Computed values

Q: What does r²SCAN give for rhombohedral Bi [R-3m] (-1.5% biaxial strain in the (0001) plane, other dimensions held)?
A: The lowest optical phonon frequency at Γ (imaginary shown as negative) is 90.63 1/cm.

Task: estimate the Stillinger-Weber (force field) result for HgZnTe2 [R3m].
Answer: lowest optical phonon frequency at Γ (imaginary shown as negative) 45.28 1/cm

Task: estimate the PBE result for C15 TaV2 [Fd-3m] (+2.4% biaxial strain in the (001) plane).
Answer: lowest optical phonon frequency at Γ (imaginary shown as negative) 141.5 1/cm

Task: estimate the MACE-MPA-0+D3(BJ) (machine-learned potential) result for Ga₂AlN₃ [P3m1] ((0001) plane strained biaxially by +4.5%).
Answer: lowest optical phonon frequency at Γ (imaginary shown as negative) 118.2 1/cm

Q: What does MACE-MPA-0 (machine-learned potential) give for BaPbZr₂O₆ [I4mm]?
A: The lowest optical phonon frequency at Γ (imaginary shown as negative) is -38.53 1/cm.

Q: What does MACE-MPA-0 (machine-learned potential) give for GeSn₂N₄ [P2₁/m]?
A: The lowest optical phonon frequency at Γ (imaginary shown as negative) is 59.67 1/cm.

Task: estimate the PBEsol result for NiSi [Pmmn] (uniaxially strained by -4.5% along [001], zero transverse strain).
Answer: lowest optical phonon frequency at Γ (imaginary shown as negative) 194.2 1/cm

Q: What does PBEsol give for KCdSb [P4/nmm] (-3% biaxial strain in the (001) plane, other dimensions held) (remark: doubtful: the k-mesh, or the interpolation on it, may be too coarse)?
A: The lowest optical phonon frequency at Γ (imaginary shown as negative) is 34.74 1/cm.

Q: What does PET-MAD-S 1.6 (machine-learned potential) give for HfN [P6₃/mmc]?
A: The lowest optical phonon frequency at Γ (imaginary shown as negative) is 132.4 1/cm.

Q: What does PBE give for PbSi₂C₃ [Imm2]?
A: The lowest optical phonon frequency at Γ (imaginary shown as negative) is 153.6 1/cm.

Task: estimate the PBEsol result for ferroelectric LiNbO₃ (uniaxial strain ∥ [1-100]: -3%).
Answer: lowest optical phonon frequency at Γ (imaginary shown as negative) 153.2 1/cm, average high-frequency dielectric constant 5.446 and polarization-averaged long-wavelength refractive index 2.334
Experiment gives unstrained LiNbO3 (R3c) an electronic permittivity of 4.5 (single crystal, at 1060 nm, square of refractive index at 1.06 um) and a refractive index of 2.2 (average index).

Q: What does PBEsol give for VBO₃ [R-3c] (at the lattice parameters of CrBO₃)?
A: The lowest optical phonon frequency at Γ (imaginary shown as negative) is 247.7 1/cm.

Q: What does MACE-MPA-0 (machine-learned potential) give for Ga₃PAs₂ [Cm] (uniaxially strained by +2% along [010], zero transverse strain)?
A: The lowest optical phonon frequency at Γ (imaginary shown as negative) is 67.79 1/cm.

Task: estimate the PBE result for sudburyite (PdSb) ((10-10) plane strained biaxially by +4.5%).
Answer: lowest optical phonon frequency at Γ (imaginary shown as negative) 73.34 1/cm

Task: estimate the PET-OMat-S (machine-learned potential) result for Ti₂NbVSi₄ [Pmm2].
Answer: lowest optical phonon frequency at Γ (imaginary shown as negative) 27.88 1/cm

Q: What does PBE give for ordered Mg₀.₂₅Zn₀.₇₅O [P3m1] ((0001) plane strained biaxially by +2.4%)?
A: The lowest optical phonon frequency at Γ (imaginary shown as negative) is 77.46 1/cm.